First-principles data

Crystal, Symmetry, Case, Theory, Remark, Result
TaNbC2, P3m1, -, DFT (PBEsol), -, density of states within about 0.4 eV of the Fermi level 0.419 states/eV per atom
rhombohedral Al₄ZnPd, R3̄m, -, DFT (r2SCAN), -, density of states within about 0.4 eV of the Fermi level 0.279 states/eV per atom
trigonal Pb₂Ag₅O₆, P3̄1m, "neutral silver antisite on the lead site (Ag_{Pb}), 26-atom supercell", DFT (PBE), -, density of states within about 0.4 eV of the Fermi level 0.195 states/eV per atom
orthorhombic ordered Ta₀.₅Nb₀.₅N, Pmm2, "oxygen replacing nitrogen (O_{N}) (next to 4 Nb and 2 Ta), on 1 of 16 sublattice sites", DFT (PBEsol), "doubtful: the average over energy may be far from the value at the Fermi level itself, and can even change the other way", density of states within about 0.4 eV of the Fermi level 0.083 states/eV per atom
Ti2CoNiSi2, Pmn21, "neutral Si vacancy (next to 1 Co, 3 Ni and 5 Ti), 24-atom cell", DFT (PBEsol), "doubtful: the average over energy may be far from the value at the Fermi level itself, and can even change the other way", density of states within about 0.4 eV of the Fermi level 0.817 states/eV per atom
tetragonal Ru₂LaSi₂, I4/mmm, -, DFT (LDA), -, density of states within about 0.4 eV of the Fermi level 0.496 states/eV per atom
Mo2Ga5, P4/mbm, -, DFT (LDA), -, density of states within about 0.4 eV of the Fermi level 0.495 states/eV per atom
orthorhombic PtRuMn₂P₂, Pmn2₁, "cobalt replacing manganese (Co_{Mn}) (3-fold site), 25% Co-doped", DFT (PBEsol), -, density of states within about 0.4 eV of the Fermi level 0.513 states/eV per atom; spin polarisation near the Fermi level -23.33 %; net spin moment of the cell 10.04 μB; largest spin moment on one atom 2.949 μB